Calculations on NiSi(212)/Si(001) interface with Ge substituted for Si (sheet concentration of 1.69×10¹⁴ atoms/cm²) with HSE06 (remark: the contact is strongly strained; an idealized interface; the same calculation in r2SCAN failed its lab check) yield an energy relative to the main interface site (in place of Si, in the interior of Si) of 0.05 eV, an energy relative to the main interface site (in place of Si, in the third atomic layer of Si) of 0.00 eV, an energy relative to the main interface site (in place of Si, in the second atomic layer of Si) of 0.02 eV and an energy relative to the main interface site (in place of Si, in the interior of NiSi) of 0.39 eV.

Calculations on Ca on CdTe(110) with r2SCAN with HSE06 band edges (remark: this method failed a lab check: a barrier's change between two contacts on one III–V crystal; this method failed a lab check: a barrier's change between two nitrides or other such compounds on Si or Ge) yield an electron barrier of 0.18 eV and a hole barrier of 1.07 eV.

Calculations on Ta(110) bonded to KCl(001) with r2SCAN+rVV10 yield a spacing of 2.94 Å.

Calculations on the La2O2Te(101)/AlAs(110) interface with r2SCAN+rVV10 with HSE06 band edges yield a valence offset (film less substrate) of 1.60 eV and a conduction offset (film less substrate) of 2.24 eV.

Calculations on WTeS on WS2 with r2SCAN+rVV10 yield a binding energy of 17.89 meV/Å², a spacing of 3.375 Å and an interface dipole of 0.025 eV.

With r2SCAN+rVV10, we obtain for F-43m ZnSe(110) on P-4m2 AlGaAs2(100) [zincblende (110)] (remark: not checked against measurements) a valence offset (film less substrate) of -0.74 eV and a conduction offset (film less substrate) of -0.34 eV.

With r2SCAN with HSE06 band edges, we obtain for a NiGa/diamond(111) Schottky junction (remark: this method failed its lab check) an electron barrier of 4.50 eV and a hole barrier of 0.80 eV.

Calculations on P42/nmc HfO2(100) on P63mc GaN(11-20) with r2SCAN+rVV10 with HSE06 band edges yield a valence offset (film less substrate) of -1.89 eV and a conduction offset (film less substrate) of 1.22 eV. As measured, the interface of GaN with HfO2 has a valence band offset of 0.5 eV (GaN's edge is the higher, ALD film, XPS) and a conduction band offset of 0.9 eV (HfO2's edge is the higher, PEALD HfO2, XPS).

With r2SCAN+rVV10 with HSE06 band edges, we obtain for the cubic GeTe(100)/ScPdSb(100) interface a valence offset (film less substrate) of -0.08 eV and a conduction offset (film less substrate) of -0.20 eV.

With r²SCAN, we obtain for substitutional Sb on the Ge site at the GeO2/Ge(001) interface (sheet concentration of 1.55×10¹⁴ atoms/cm²) (remark: energies inside the oxide are probably several eV too high; an idealized interface; this method failed its lab check) an energy relative to the main interface site (in place of Ge, in the interior of Ge) of 0.16 eV, an energy relative to the main interface site (in place of Ge, in the sixth atomic layer of Ge) of 0.17 eV, an energy relative to the main interface site (in place of Ge, in the third atomic layer of Ge) of 0.21 eV, an energy relative to the main interface site (in place of Ge, in the second atomic layer of Ge) of 0.00 eV, an energy relative to the main interface site (in place of Ge, in the first atomic layer of Ge) of 0.29 eV and an energy relative to the main interface site (in place of Ge, in the interior of GeO2) of 1.42 eV.

Calculations on AgAlS2(101) on top of cubic SrZrO3(100) with r2SCAN+rVV10 yield a work of separation of 1.52 J/m², a shortest distance across of 1.76 Å and an interface dipole of 2.44 eV.

With r2SCAN+rVV10, we obtain for NiSi2(111) on top of SrCaGe(100) (remark: this method failed a lab check: work of separation) a work of separation of 1.24 J/m².

Calculations on a film of Ta(110) on GeS(100) with r2SCAN+rVV10 with HSE06 band edges (remark: this method failed a lab check: a barrier's change between two metals on one substrate) yield an electron barrier of 1.61 eV and a hole barrier of 0.08 eV.

With dielectric-dependent PBE0, we obtain for amorphous Sm0.9Ta0.1O1.6 on GaN (remark: a learned potential made the glass; 4f levels left out) a computed insulator gap of 5.357 eV.

Calculations on amorphous Hf0.9In0.1O1.95 deposited on GaN with dielectric-dependent PBE0 (remark: a learned potential made the glass) yield a computed insulator gap of 5.701 eV.

Calculations on Li as an interstitial at the interface of GaP on Si(001) (1.69×10¹⁴ per cm²) with HSE06 yield an energy relative to the main interface site (as an interstitial, in the interior of Si) of -0.01 eV, an energy relative to the main interface site (as an interstitial, in the interface) of 0.00 eV and an energy relative to the main interface site (as an interstitial, in the interior of GaP) of 0.37 eV.

Calculations on P4/nmm LaCuOS(001) on P-43m Cu3VSe4(100) with r2SCAN+rVV10 with HSE06 band edges yield a valence offset (film less substrate) of 0.52 eV and a conduction offset (film less substrate) of 1.67 eV.

Calculations on amorphous Zr0.7La0.3O1.13N0.48 deposited on ML MoS2 with dielectric-dependent PBE0 (remark: a learned potential made the glass; this method failed its lab check) yield a computed insulator gap of 3.880 eV.

With r2SCAN+rVV10 with HSE06 band edges, we obtain for the InGaP2(100) [zincblende (110)]/AlGaAs2(112) [zincblende (110)] interface, coincidence cell 4 (remark: not checked against measurements) a valence offset (film less substrate) of -0.12 eV and a conduction offset (film less substrate) of -0.09 eV.

With r²SCAN, we obtain for a LaRh3/Si(111) Schottky junction an interface energy of -1.75 J/m².

Calculations on RbNdSe2(10-14) on top of hexagonal MoTe2(0001) with r2SCAN+rVV10 yield a work of separation of 0.32 J/m², a shortest distance across of 3.71 Å and an interface dipole of -0.28 eV.

Calculations on P63/mmc Ta2AlC(0001) on P63/m AcCl3(10-10) with r2SCAN+rVV10 with HSE06 band edges (remark: this method failed a lab check: a barrier's change between two metals on one substrate) yield an electron barrier of 1.83 eV and a hole barrier of 4.45 eV.

Calculations on the amorphous ZrO2/crystalline Os3Pd interface with r²SCAN (remark: a learned potential made the glass) yield a work function of the parted electrode of 5.291 eV and a unrelaxed work of separation of 1.677 J/m².

Calculations on ferroelectric orthorhombic HfO2(110) on top of AlInP2(100) [zincblende (110)] with r2SCAN+rVV10 yield a work of separation of 1.33 J/m², a shortest distance across of 1.72 Å and an interface dipole of -2.09 eV.

Calculations on a CaSi/Si(001) Schottky junction with r²SCAN yield an interface energy of 0.58 J/m².

With r²SCAN, we obtain for largely disordered LaPt on amorphous Al2O3 with 4.5 O/nm² between them (remark: a learned potential made the glass) a work function of the parted electrode of 2.848 eV.

Calculations on Ir(001) on CaO(001) (rock salt structure) with r2SCAN+rVV10 yield a spacing of 2.50 Å.

Calculations on a K0.5Ag0.5TaO3/NaNbO3 heterostructure grown on K0.5Ag0.5TaO3(001) with a dielectric-dependent hybrid with spin–orbit coupling yield a hole barrier from the first layer into the second of 0.120 eV, a computed first layer's gap of 3.584 eV and a computed second layer's gap of 3.269 eV.

Calculations on WSi2N4 on TiNBr with HSE06 with r2SCAN's spin-orbit shift (remark: unreliable, as it has next to no gap) yield a computed lower sheet's gap of 1.597 eV and a computed upper sheet's gap of 2.730 eV.

Calculations on PtSe2(0001) on top of PbS(111) with r2SCAN+rVV10 (remark: this method failed a lab check: work of separation) yield a work of separation of 0.25 J/m².

With r²SCAN, we obtain for a Zr5Te4/4H-SiC(0001) Schottky junction an interface energy of 1.77 J/m².

With r2SCAN with hybrid band edges, we obtain for amorphous Hf0.5Si0.5O1.45N0.36 deposited on Si (remark: a learned potential made the glass; this method failed its lab check) an electron barrier of 1.778 eV and a hole barrier of 2.904 eV.